Formula & Space group & Case & Theory & out-of-plane strain ε$_{⊥}$ for the (001) orientation [%] \\
\hline
LaNbSe$_{4}$ & I4$_{1}$/a & -1% biaxial strain parallel to (001) & GGA-PBE & 1.245 \\
Br$_{2}$CdHgI$_{2}$ & P-4m2 & -1.5% biaxial strain parallel to (001) & PBE+D3(BJ) & 2.272 \\